Simulation summary

monoclinic Cd1 Pb5 Se6(010) surface (C2/m, no. 12), thickness t = 6.4 Å by r2SCAN meta-GGA → mean nearest-neighbor separation 2.913 angstrom, vertical distance between the film's topmost and bottommost nuclei 4.068 angstrom, minimum interatomic distance 2.827 angstrom
monoclinic Nb2 Se4 V1(010) surface (C2/m, no. 12), thickness t = 6.9 Å by r2SCAN meta-GGA (remark: not the ground state) → mean nearest-neighbor separation 2.501 angstrom, vertical distance between the film's topmost and bottommost nuclei 5.931 angstrom, minimum interatomic distance 2.463 angstrom